[LAK on r²SCAN geometries] a-InGaZnO4, O atom (neighbours Zn at 2.01 Å (which has 5 O), In at 2.08 Å (5 O), In at 2.16 Å (5 O), Ga at 2.16 Å (4 O); 2.57 Å from the defect) at an O vacancy holding one H (charge +1; as H on metal; the missing O was bonded to 1 In, 2 Ga and 1 Zn; nearest metals Ga at 1.9 Å, Zn at 2.1 Å, In at 2.3 Å, Ga at 2.5 Å and Ga at 2.9 Å) (remark: such values missed their lab check; a learned potential made the glass): ¹⁷O quadrupolar coupling constant C_Q = -1.81 MHz, quadrupole asymmetry parameter η = 0.24